{"formula": "wurtzite GaN", "sg": "P63mc", "case": "Be on Ga's site, charge -1, C3v symmetry", "xc": "HSE06 at r²SCAN's lattice", "mean separation of the defect's beryllium atom from 4 neighbouring nitrogen atoms [Å]": 1.832}